First-principles data

Crystal	Symmetry	Case	Functional	Remark	Result
Y4Ge7	P21	In substituting for Ge (site 2 of 7), 1 in 28	DFT-HSE06	-	substitution energy E<sub>sub</sub> 0.63 eV
CoCeGeH	P4/nmm	(101)-oriented surface, 10.4 Å thick film	DFT-r2SCAN	-	surface energy per unit area 1.35 J m⁻²
Al<sub>2</sub>CuNi	R3m	-	EAM (force field)	doubtful: it relaxed to a cell whose proportions differ from the given one's by over 8%	Voigt–Reuss–Hill shear modulus 29.88 GPa; VRH-averaged elastic modulus E 79.81 GPa; C<sub>11</sub> 120.4 GPa; C<sub>12</sub> 57.88 GPa; C<sub>13</sub> 56.13 GPa; C<sub>33</sub> 150.1 GPa
LaCo2Zn5	-	(010) film, about 7 Å thick (on the ordered crystal's own axes), with Cd for the outermost Zn	WC	-	workfunction 3.59 eV
Cu<sub>2</sub>YMg<sub>2</sub>Ge<sub>2</sub>	R-3m	-	DFT-HSE06	-	DOS within ~0.2 eV of E<sub>F</sub> 0.179 states/eV per atom
Pd<sub>9</sub>NbHf<sub>2</sub>	P4/mmm	neutral Nb<sub>Pd</sub> defect (site 2 of 4), 24-atom supercell, referenced to the pure elements	PET-OMat-S (machine-learned potential)	-	E<sub>f</sub> 2.38 eV
SnCdCu<sub>2</sub>STe<sub>3</sub>	Cm	I<sub>Te</sub> defect (site 2 of 2), substituted fraction x = 1/12	DFT-PBEsol	-	DOS within ~0.4 eV of E<sub>F</sub> 0.178 states/eV per atom
ordered Mg<sub>0.5</sub>Zn<sub>0.5</sub>Se	Pmc2<sub>1</sub>	(010)-oriented surface, 21.3 Å thick film	DFT-HSE06	-	calculated E<sub>g</sub> 2.98 eV
CuPd<sub>2</sub>Fe	I4/mmm	(100)-oriented surface, 5.8 Å thick film	DFT-r2SCAN	-	DOS within ~0.2 eV of E<sub>F</sub> 0.705 states/eV per atom; spin polarization near the Fermi level -61.98 %; highest spin moment of any atom 3.506 μB
ZrTiO4	C2/m	(001) surface, 14.4 Å film	SevenNet-l3i5+D3(BJ) (machine-learned potential)	-	surface energy per unit area 1.34 J m⁻²
Ga<sub>5</sub>In<sub>3</sub>P<sub>2</sub>As<sub>6</sub>	C2	neutral Ga<sub>In</sub> defect (next to 3 As and 1 P), 32-atom supercell, referenced to the pure elements	DFT (LDA)	doubtful: it includes the strain energy of another functional's geometry	E<sub>f</sub> -0.19 eV
MgZnO2	P4/nmm	(100) surface, 9.0 Å film	DFT (LDA)	-	conduction band minimum below the vacuum level 4.29 eV
Ru<sub>4</sub>VSc<sub>3</sub>	P4/mmm	-	HSEsol	-	DOS within ~0.4 eV of E<sub>F</sub> 0.335 states/eV per atom
Ni3Sn-type InTi<sub>3</sub>	-	Nb<sub>In</sub> defect, substituted fraction x = 1/6	DFT-r2SCAN	-	substitution energy E<sub>sub</sub> 1.27 eV
low-temperature orthorhombic NaCN	Pmmn	-	DFT-HSE06	-	calculated min. direct gap 7.078 eV
Ag<sub>2</sub>SiTe<sub>3</sub>	Cc	(010)-oriented surface, 13.3 Å thick film	r2SCAN+D3(BJ)-ATM	-	calculated min. direct gap 1.088 eV
Rh	R-3m	(0001)-oriented surface, 4.4 Å thick film	PET-MAD-S 1.6 (machine-learned potential)	-	surface energy per unit area 2.43 J m⁻²
CuRbCs<sub>4</sub>Sb<sub>2</sub>	R-3m	-	HSE12	-	calculated E<sub>g</sub> 1.46 eV
MnMgLi<sub>2</sub>F<sub>6</sub>	R3	Pb<sub>Li</sub> defect (site 1 of 2), substituted fraction x = 1/8	DFT-PBEsol	-	M<sub>tot</sub> per cell 19 μB; highest spin moment of any atom 4.321 μB
PtRhMnMg	-	slab cut parallel to the (110) plane, slab thickness of about 9 Å	HISS	-	magnetization M 1.27 Bohr magnetons per atom
Mo<sub>2</sub>Si	I4/mcm	neutral v<sub>Si</sub> defect, 24-atom supercell, Si-rich conditions	DFT-r2SCAN	-	E<sub>f</sub> 2.67 eV
full-Heusler Mn<sub>2</sub>TiGe	Fm-3m	(110)-oriented surface, 4.1 Å thick film	SevenNet-l3i5 (machine-learned potential)	-	surface energy per unit area 1.90 J m⁻²
chalcopyrite CdSiAs<sub>2</sub>	I-42d	Te<sub>Cd</sub> defect, substituted fraction x = 1/8	PET-OMat-S (machine-learned potential)	-	substitution energy E<sub>sub</sub> 1.91 eV
Co<sub>3</sub>Si	P6<sub>3</sub>/mmc	Mg<sub>Co</sub> defect, substituted fraction x = 1/18	MS-B86bl	doubtful: it includes the strain energy of another functional's geometry	substitution energy E<sub>sub</sub> 1.32 eV
GaRh<sub>8</sub>Y<sub>3</sub>	Cm	neutral v<sub>Rh</sub> defect (site 1 of 4), 36-atom supercell, referenced to the pure elements	SG4	doubtful: it includes the strain energy of another functional's geometry	E<sub>f</sub> 1.46 eV
Ru5CoAl6	P4/mmm	neutral N interstitial, 24-atom cell, from the pure elements	DFT-r2SCAN	-	E<sub>f</sub> 0.51 eV
ordered Sn<sub>0.2</sub>Si<sub>0.8</sub>C	Cm	Al<sub>Si</sub> defect (site 1 of 4), substituted fraction x = 1/12	MACE-MPA-0 (machine-learned potential)	-	substitution energy E<sub>sub</sub> 0.22 eV
Ta<sub>2</sub>Ti<sub>2</sub>C<sub>3</sub>	P-1	-	DFT-HSE06	-	calculated E<sub>g</sub> 0.00 eV
Ru<sub>4</sub>MoHf<sub>5</sub>	P4/mmm	(101)-oriented surface, 12.6 Å thick film	DFT-r2SCAN	-	mean distance to the closest neighbouring atom 2.695 Å; film thickness t from the outermost nuclear positions 11.88 Å; shortest interatomic distance 2.561 Å
Mg3Y3CuZnGa	P3	neutral Ga-on-Y antisite, 27-atom cell, from the pure elements	PET-OMat-S (machine-learned potential)	-	E<sub>f</sub> 1.21 eV
BiTi<sub>3</sub>	C2	neutral Bi<sub>Ti</sub> defect (14-fold site), periodic cell with 32 atoms	DFT-PBEsol	-	DOS within ~0.4 eV of E<sub>F</sub> 1.047 states/eV per atom
Cu2SiSe3	Imm2	As substituting for Se (next to 3 Cu and 1 Si), 1 in 15	DFT-r2SCAN	-	DOS within ~0.4 eV of E<sub>F</sub> 0.189 states/eV per atom